Q: What does transition-state theory on optB88-vdW//r2SCAN+rVV10 (no better than guessing on published processes) give for the initial uptake of tricarbonyl(cycloheptatriene)molybdenum after the inhibitor butanethiol (100 Pa; a full layer wherever it stays) on bare TiN(100) versus amorphous SiO₂ with 4.1 OH per nm² (at 10 Pa precursor) (remark: r2SCAN+rVV10 missed its lab check on sticking probabilities; first steps on ideal surfaces, not a film's selectivity; one patch of a glass that a learned potential made; the limits are for a further step that takes 1 s or no time; the slab has a lower form; this approach missed its lab check on selectivity; uptake on SiO2 may be too low; uptake on TiN(100) may be too low)?
A: The lower bound on log10 of the TiN(100):SiO₂ uptake-rate ratio at 150 °C is -65.4, the lower bound on log10 of the TiN(100):SiO₂ uptake-rate ratio at 250 °C is -51.4, the lower bound on log10 of the TiN(100):SiO₂ uptake-rate ratio at 350 °C is -43.5, the upper bound of the log10 uptake-rate ratio of TiN(100) to SiO₂ at 150 °C is -61.7, the upper bound of the log10 uptake-rate ratio of TiN(100) to SiO₂ at 250 °C is -47.8 and the upper bound of the log10 uptake-rate ratio of TiN(100) to SiO₂ at 350 °C is -38.4.